crystal  system  functional  remark  aluminum 2p3/2 core-electron binding energy shift (ΔCEBE) from the same level in the substrate [eV]
hydroxylated α-Al2O3(0001) termination with 15.3 μ-OH/nm²  Al atom (in C2H6AlO3; bonded to O and C, and to 3 O of the surface) of the adsorbed product of the step O-AlMe2* + O3 → O-AlMe(OOOMe)* (earlier: AlMe3 monomer binds at O-H and loses Me as CH4), coverage 0.73 per nm²  PBEsol ΔSCF on r2SCAN+rVV10 geometries  its lab check passed, but had no case like this; the product may have lower forms  -0.01